Q: What does DFT-HSE06 give for a nanosheet of monoclinic WMoO6 (Pm, No. 6) (1 layer) (remark: doubtful)?
A: The CBM depth below vacuum is 6.80 eV.

Q: What does DFT-PBEsol give for tetragonal NiTaO4 (I4_1md, No. 109)?
A: The lowest Γ-point phonon frequency excluding acoustic modes (imaginary reported as negative) is 101.5 cm⁻¹.

Task: estimate the DFT-HSE06 result for the (101) surface of La4Sc (I4/mmm) (7.2 Å film).
Answer: calculated band gap 0.00 eV

Task: estimate the r²SCAN+D3(BJ)-ATM result for Br substituting for S in a sheet of Mo2SSe2Te (25% Br) (remark: doubtful).
Answer: CBM depth below vacuum 3.75 eV

Q: What does DFT-r2SCAN give for the (100) face of tetragonal Mg5La2Sc (I4/mmm, No. 139) (7.5 Å film) (remark: doubtful: the cell's symmetry or starting geometry may have kept it from a lower structure)?
A: The workfunction is 3.31 eV.

Q: What does DFT-HSE06 give for a bromine-on-chlorine substitution in cubic Cs2CdSnCl6 (Fm-3m, No. 225) (1 in 18)?
A: The calculated widest gap in the density of states around E_F is 2.588 eV and the calculated occupied-unoccupied gap is 2.588 eV.

Task: estimate the DFT-PBEsol result for a tin-on-germanium substitution in hexagonal GdCuGe (P6_3/mmc, No. 194) (1 in 8).
Answer: density of electronic states g(E) within roughly 0.4 eV on either side of the Fermi level 0.474 states/eV per atom, spin polarization near E_F -2.86 %, total magnetization of the cell 56.35 μB and maximum site-projected spin moment 7.001 μB

Q: What does r²SCAN+SOC give for the (110) surface of Heusler ZrNi2Ga (Fm-3m) (8.5 Å film)?
A: The calculated band gap is 0.00 eV.
Experiment gives bulk ZrNi2Ga (L2_1 Heusler, Fm-3m) a band gap of 0 eV (a metal, no gap).

Task: estimate the optB88-vdW result for a neutral magnesium vacancy defect in orthorhombic MgSe2 (Pnnm, No. 58) (24-atom cell) (remark: doubtful).
Answer: total magnetization of the cell 0.000 μB

Q: What does WC give for the (010) surface of LiMgCl2Br (P21/m) (9.4 Å film)?
A: The calculated minimum direct energy gap is 4.842 eV.

Q: What does BEEF-vdW give for the (11-20) face of rhombohedral TiTaCN (R3m, No. 160) (7.7 Å film) (remark: doubtful)?
A: The density of electronic states g(E) within roughly 0.2 eV on either side of the Fermi level is 0.457 states/eV per atom.

Task: estimate the DFT-HSE06 result for a neutral La vacancy in La2Ir4GaAs3 (P-4m2) (30-atom cell, from the pure elements) (remark: doubtful: it includes the strain energy of another functional's geometry).
Answer: formation energy 4.78 eV

Task: estimate the DFT-PBEsol result for a (100) surface slab of Ta2WTiC4 (about 9 Å thick, with V for the outermost Ti).
Answer: density of electronic states g(E) within roughly 0.2 eV on either side of the Fermi level 0.451 states/eV per atom

Q: What does PET-OMat-S (machine-learned potential) give for hexagonal BaTlSb (P6_3mc, No. 186)?
A: The average volume per atom is 40.3 Å^3/atom.

Task: estimate the DFT-HSE06 result for a neutral palladium vacancy defect (next to 8 Pd, 2 Ta and 2 Te) in tetragonal TaPd6Te (P4/mmm, No. 123) (32-atom cell).
Answer: density of electronic states g(E) within roughly 0.4 eV on either side of the Fermi level 0.362 states/eV per atom

Q: What does DFT-HSE06 give for a neutral scandium-on-magnesium antisite (site 1 of 3) in tetragonal CaMg5Sc4 (P4/mmm, No. 123) (40-atom cell)?
A: The density of electronic states g(E) within roughly 0.4 eV on either side of the Fermi level is 0.783 states/eV per atom.

Task: estimate the DFT-HSE06 result for the (010) surface of Ag2CdSiSSe3 (Cm) (8.2 Å film).
Answer: surface energy σ 0.34 J/m2

Q: What does vdW-DF3-opt1 give for a neutral cadmium vacancy defect (site 4 of 6) in trigonal Cd3STe2 (P3m1, No. 156) (48-atom cell, from the pure elements) (remark: doubtful: it includes the strain energy of another functional's geometry)?
A: The formation energy is 1.92 eV.

Q: What does DFT-HSE06 give for rhombohedral Nb2V2C3 (R3m, No. 160) (remark: doubtful: the cell isn't fully relaxed)?
A: The density of electronic states g(E) within roughly 0.4 eV on either side of the Fermi level is 0.388 states/eV per atom.

Task: estimate the r²SCAN+D3(BJ) result for monoclinic NaH2I (P2_1/m, No. 11).
Answer: ΔH_f -0.81 eV atom⁻¹

Q: What does DFT-HSE06 give for orthorhombic Pt6NiZn2 (Fmmm, No. 69)?
A: The density of electronic states g(E) within roughly 0.2 eV on either side of the Fermi level is 0.500 states/eV per atom.

Q: What does HISS give for the (110) surface of AgSnInSe3 (Cmcm) (11.3 Å film)?
A: The CBM depth below vacuum is 4.77 eV.

Task: estimate the DFT-r2SCAN result for neutral nitrogen in an interstitial position in trigonal La9In3C2 (P-3m1, No. 164) (28-atom cell, from the pure elements).
Answer: formation energy -3.42 eV

Task: estimate the DFT-PBEsol result for the (110) face of cubic MgIrAgIn (F-43m, No. 216) (6.8 Å film).
Answer: calculated band gap 0.00 eV